First-principles data

The O_i–As_Si center in Si (ground-state structure at each charge state q) was studied in HSE06 hybrid DFT, where its trace of the relaxation volume tensor for q = +1, EF at the VBM equals 14.3 Å^3, its relaxation volume at charge +1, Fermi level at the bottom of the conduction band equals 11.4 Å^3, its change in formation energy per unit tensile biaxial strain in the (001) plane for charge state +1 with the Fermi level at the valence band maximum equals -110 meV/%, its strain sensitivity of the defect formation energy under [110] uniaxial tensile stress, signed minimum over orientations (q = +1, Fermi level at VBM) equals -104 meV/% and its maximum strain derivative of the defect formation energy over orientations, uniaxial tension along [110], charge state +1, Fermi level at the VBM equals 2 meV/%.
interstitial carbon near the 4H-SiC(11-20)/SiO2 interface (6.4 Å into the 4H-SiC from interface 1, bonded to 1 C + 2 Si at charge +2, bonded to 1 C + 3 Si at charge -2) was studied in HSE06 hybrid DFT (remark: one site in one model; this method missed its lab check), where its effective correlation energy U for defect charge q = +1 equals 0.71 eV, its effective correlation energy U for defect charge q = 0 equals 0.79 eV and its effective correlation energy U for defect charge q = -1 equals 0.38 eV.
Within LAK + Boltzmann transport with a constant relaxation time, NiTiGe (No. 62) (r2SCAN-relaxed structure, b < a < c) (remark: the same calculation in r2SCAN missed its lab check on Hall coefficients for a constant mean free path; so anisotropic that a polycrystal's value can lie far from the mean) is found to have a 295 K ordinary Hall coeff. (low field, B along a, − for electrons, + for holes) of -163 ×10⁻¹⁰ m³/C, a normal Hall coefficient at 295 K (low field along b, negative for n-type conduction) of 50.6 ×10⁻¹⁰ m³/C, a RH (ordinary, B → 0, B ∥ c, T = 295 K, negative if electron-like) of 44.4 ×10⁻¹⁰ m³/C and an orientation-averaged normal Hall coefficient at 295 K (low field, negative for n-type conduction) of -22.6 ×10⁻¹⁰ m³/C.
Within B3LYP-D4/C-PCM with no outer waters, [In(CH3N5)(OH)2(H2O)3]⁺ in aqueous solution (distorted octahedral, singlet, ligand bound by 1 ring N, protonated at ring N; ligand, in any protonation state: 5-aminotetrazolate) is found to have a maximum harmonic vibrational wavenumber of 3811 cm^-1.
O on Ge's site in zinc-blende GeSi (F-43m) was studied in DD-RSH-CAM (remark: a less sure level), where its ZPL position for electron capture by a center of charge 0 equals 0.51 eV.
Within PBEsol ΔSCF on r2SCAN geometries, an O atom (bonded to 2 Hf at 2.02 to 2.04 Å and 1 La at 2.45 Å; bonded to the added La; 4.9 Å into the monoclinic HfO2(001) from the electrode's outer plane) at La on Hf's site (2.8 Å into the monoclinic HfO2(001) from the electrode's outer plane) in a stack of monoclinic HfO2(001) between Ti3AlC(001) electrodes (remark: atoms' shifts narrowly missed their lab check; one small model of the interface; the stack's own moments are left out; the shift's zero is unsure by a few tenths of an eV) is found to have a binding-energy shift of the O 1s photoelectron line from its mean position in defect-free m-HfO2(001) at 3–5.5 Å from the metal of -0.61 eV, a frozen-orbital (initial-state) contribution to the O 1s BE shift relative to the mean line of defect-free monoclinic HfO2(001) at 3–5.5 Å from the metal of -0.60 eV and a final-state part of the O 1s CLS vs. the mean line in pristine m-HfO2(001) at 3–5.5 Å from the metal of -0.01 eV.
Within optB86b-vdW on r2SCAN geometries, silicon hopping between interstitial positions in Ta (No. 229) (remark: not checked against measurements) is found to have a solution energy at the highest saddle point, relative to bulk Si of 2.99 eV.
an isolated pair of neutral Al and Cs atoms (lowest electronic state found, spin-unrestricted) was studied in scalar-relativistic r2SCAN, where its ⟨S²⟩ at 1.2 Å equals 2.03, its ⟨S²⟩ at 1.3 Å equals 2.03, its ⟨S²⟩ at 1.4 Å equals 2.03, its ⟨S²⟩ at 1.5 Å equals 2.04, its ⟨S²⟩ at 1.6 Å equals 2.04 and its ⟨S²⟩ at 1.8 Å equals 2.04.
A C atom (in a molecule with no bond to the surface; bonded to O and Co; one of 2 alike) of intact adsorbed CoCp(CO)2 on OH-terminated α-cristobalite SiO2(101) bearing 4.9 single Si–OH groups per square nanometer (adsorbed at a surface density of 0.61 × 10¹⁴ per cm²) was studied in r2SCAN+rVV10, where its d_C-O equals 1.15 angstrom, its d_C-Co equals 1.72 angstrom and its Δz above the uppermost heavy atom of the adsorbate-free surface equals 2.6 angstrom.
Within DD-PBE0 on HSE06 geometries, a Mn_Ga center in ZnGaInO4 (No. 10) (Ga and Zn ordered in rows, charge 0, spin 2, about Cs symmetry, nucleus: O with 1 Ga at 1.87 Å, 1 Mn at 1.97 Å and 1 Zn at 1.98 Å, 1.97 Å from the atom with the most spin, mean of 2 alike) is found to have an isotropic ¹⁷O hyperfine constant A_iso of -7.17 MHz, an axial component of the ¹⁷O hyperfine tensor, (A∥ − A_iso)/2 of -0.48 MHz, an electric quadrupole interaction constant eQV_zz/h of O-17 of 4.23 MHz and a Voronoi spin population of the atom of 0.059 electrons.
Cl substituting for Al at the coincidence interface of Al3Sc(111) with Ta-terminated WC-type TaN(0001) (substituting for Al 1.1 Å from the interface plane, one solute atom per 0.87 nm², matched at 1:4 surface cells, rotated by 0°, TaN strained by -1.6% and -1.6%) was studied in r2SCAN meta-GGA (remark: not checked against measurements; an idealized interface, with no sites tried inside the TaN), where its segregation energy relative to a substitutional site in bulk Al3Sc (negative = favorable segregation) equals 0.21 eV.
Within r2SCAN-D4//ωB97X-D3(BJ), dissociative electron attachment to gas-phase WCl2Br yielding WClBr⁻ + Cl (remark: not checked against measurements; a ground state's spin is unsure) is found to have a 0 K thermochemical limit for the reaction of 2.62 eV.